Simulation summary

CaFe2Al9 (P6/mmm) was studied in DFT (r2SCAN), where its field gradient Vzz (Ca) equals -0.93 ×10²¹ V/m², its field gradient's asymmetry (Ca) equals 0.00, its quadrupole coupling size (Ca) equals 0.922 MHz, its highest NQR line (Ca) equals 0.198 MHz, its field gradient Vzz (Fe) equals 6.97 ×10²¹ V/m² and its field gradient's asymmetry (Fe) equals 0.00.
orthorhombic Fe1 Ta4 W3 (Pmmm, No. 47) was studied in DFT (r2SCAN), where its field gradient Vzz (Fe) equals 1.46 ×10²¹ V/m² and its field gradient's asymmetry (Fe) equals 0.25.
trigonal Hf1 La1 O6 Sb1 (P3̄1c, No. 163) was studied in DFT (r2SCAN), where its field gradient Vzz (O) equals 7.04 ×10²¹ V/m², its field gradient's asymmetry (O) equals 0.24, its quadrupole coupling size (O) equals 4.36 MHz and its highest NQR line (O) equals 1.29 MHz.
Within r²SCAN+rVV10, monoclinic C2 Co1 N2 S2 (C2/m, No. 12) is found to have a field gradient Vzz (N) of -3.34 ×10²¹ V/m², a field gradient's asymmetry (N) of 0.12, a quadrupole coupling size (N) of 1.65 MHz, a highest NQR line (N) of 1.29 MHz, a field gradient Vzz (S) of 20.7 ×10²¹ V/m² and a field gradient's asymmetry (S) of 0.03.
tetragonal Co1 Pt1 (P4/nmm, No. 129) was studied in DFT (r2SCAN), where its field gradient Vzz (Co) equals 0.58 ×10²¹ V/m², its field gradient's asymmetry (Co) equals 0.00, its quadrupole coupling size (Co) equals 5.94 MHz and its highest NQR line (Co) equals 1.27 MHz.
cubic Au1 S8 Ti4 (F4̄3m, No. 216) was studied in DFT (r2SCAN), where its field gradient Vzz (Au) equals 0.00 ×10²¹ V/m², its field gradient Vzz (Ti) equals 0.97 ×10²¹ V/m², its field gradient's asymmetry (Ti) equals 0.00, its quadrupole coupling size (Ti) equals 5.80 MHz and its highest NQR line (Ti) equals 1.24 MHz.
Within DFT (r2SCAN), tetragonal Dy1 Mg1 Sn1 (I4/mmm, No. 139) is found to have a field gradient Vzz (Mg) of 0.47 ×10²¹ V/m², a field gradient's asymmetry (Mg) of 0.30, a quadrupole coupling size (Mg) of 2.25 MHz, a highest NQR line (Mg) of 0.664 MHz, a field gradient Vzz (Sn) of 6.57 ×10²¹ V/m² and a field gradient's asymmetry (Sn) of 0.00.
rhombohedral F12 Li1 Tl2 V3 (R3̄m, No. 166) was studied in r²SCAN+U, where its field gradient Vzz (Li) equals 0.057 ×10²¹ V/m², its field gradient's asymmetry (Li) equals 0.00, its quadrupole coupling size (Li) equals 0.055 MHz, its highest NQR line (Li) equals 0.027 MHz, its field gradient Vzz (Tl) equals 1.45 ×10²¹ V/m² and its field gradient's asymmetry (Tl) equals 0.00.